Calculated properties

Q: What does PBE give for Pb₆HgZnTe₈ (P2/m, No. 10)?
A: The E_f is -0.32 eV atom⁻¹.